DFT results

Pb3O4 in Pbam, Pd substituting for Pb (site 1 of 2), 1 in 12 by PET-OMat-S (machine-learned potential) -> substitutional energy 1.51 eV
La3CuO6 in P2/m, (110) surface, 12.6 Å film by HSE06 -> E_vac − E_VBM 6.10 eV
VNiGa in P63/mmc, (11-20) surface, 8.2 Å film by HSEsol+SOC -> calculated VBM–CBM gap 0.00 eV
Ti3Mo2Co in P4/mmm, neutral Ti-on-Co antisite, 24-atom cell by r2SCAN (remark: doubtful: the result may have an error that comes from the set-up or the analysis) -> net μ_spin per cell 1.527 Bohr magnetons
15R-silicon carbide in R3m, Nb(Si) (site 2 of 5), substituted fraction x = 1/20 by r2SCAN+D3(BJ)-ATM -> net μ_spin per cell 0.970 Bohr magnetons, largest single-site spin moment (m_max) 0.424 Bohr magnetons
InPdSr (001) in Pnma, film thickness 4.2 Å by vdW-DF3-opt2 (remark: doubtful: it includes the strain energy of another functional's geometry) -> surface energy 0.83 J m-2
SrLaAgS2Te in Cmcm, Bi substituting for Te, 16.7% Bi by r2SCAN (remark: doubtful: the k-mesh, or the interpolation on it, may be too coarse) -> net μ_spin per cell 0.333 Bohr magnetons, largest single-site spin moment (m_max) 0.094 Bohr magnetons
Au3TaSe4 in P-43m by PBEsol -> ne − no 0.000